GaYI [P-3m1]
functional: r²SCAN+rVV10
E_f: -1.23 eV/atom

tetrachlorostannane [P21/c]
functional: r²SCAN+rVV10
E_f: -1.15 eV/atom

zinc monoxide [P63mc]
functional: DFT-HSE06
E_f: -1.54 eV/atom
expt.: ZnO (zincite, P63mc): formation enthalpy = -348 kJ/mol (298 K)

LaCuP [P63/mmc]
functional: DFT-r2SCAN
E_f: -1.13 eV/atom

Os2YSiC [Cmcm]
functional: DFT-r2SCAN
E_f: -0.59 eV/atom

Os3Hf2LiSi3 [Amm2]
functional: DFT-PBEsol
E_f: -0.64 eV/atom

Al3Os [P42/mnm]
functional: DFT-r2SCAN
E_f: -0.46 eV/atom

Pt2CsSb2 [I4/mmm]
functional: r²SCAN+rVV10
E_f: -0.47 eV/atom

As2O5 [C2/c]
functional: DFT-r2SCAN
E_f: -1.13 eV/atom
expt.: As2O5 (amorphous): formation enthalpy = -925 kJ/mol (298.15 K)

dicopper telluride [P-3m1]
functional: DFT-r2SCAN
E_f: 0.25 eV/atom
expt.: Cu2Te (phase not stated): formation enthalpy = -10 kcal/mol (298 K)

Cu2Nb3Ti [P4mm]
functional: DFT-r2SCAN
E_f: -0.01 eV/atom

CuHf2Sb3 [P-4m2]
functional: DFT-r2SCAN
E_f: -0.40 eV/atom

ErNa3Cl6 [P-3c1]
functional: r²SCAN+rVV10
E_f: -2.37 eV/atom

Sn2SF2 [P-3m1]
functional: DFT-r2SCAN
E_f: -1.47 eV/atom

PdRhMg2 [Pmma]
functional: DFT-r2SCAN
E_f: -0.63 eV/atom

Hf5Al2N8 [P-3m1]
functional: DFT-r2SCAN
E_f: -1.71 eV/atom

MnGdSi [P4/nmm]
functional: DFT-r2SCAN
E_f: -0.65 eV/atom

Th2Ge2Te [I4/mmm]
functional: r²SCAN+rVV10
E_f: -0.93 eV/atom

FeY2 [I4/mcm]
functional: DFT-PBE
E_f: 0.09 eV/atom

Bi2Pd3P [Cmc21]
functional: DFT-r2SCAN
E_f: -0.32 eV/atom

Ho2NiTe2 [P-4m2]
functional: DFT-r2SCAN
E_f: -1.09 eV/atom

AuCu6Rh [Immm]
functional: DFT-r2SCAN
E_f: 0.02 eV/atom

CuYTe2 [Pnma]
functional: DFT-r2SCAN
E_f: -1.05 eV/atom

fergusonite lutetium orthotantalate [C2/c]
functional: DFT-r2SCAN
E_f: -3.52 eV/atom

RbScO2 [R-3m]
functional: DFT-r2SCAN
E_f: -2.94 eV/atom

orthorhombic potassium magnesium trichloride
functional: r²SCAN+rVV10
E_f: -2.28 eV/atom

InLuS2 [R-3m]
functional: r²SCAN+rVV10
E_f: -1.58 eV/atom

Al6ThSmLa [P6mm]
functional: DFT-PBEsol
E_f: -0.45 eV/atom

Li2RbCsO2 [C2/m]
functional: optB86b-vdW
E_f: -1.54 eV/atom

CuBeSeI [P-4m2]
functional: r²SCAN+rVV10
E_f: -0.40 eV/atom

Rb2YbI2Cl2 [I4/mmm]
functional: r²SCAN+rVV10
E_f: -2.15 eV/atom

LaYRu3Ir [P-3m1]
functional: DFT-PBE
E_f: -0.34 eV/atom